First-principles data

We ran HSE on the (10-11) surface of Cu2SnP2 (P-3m1) (8.8 Å film) and found that its work function is 4.6 eV.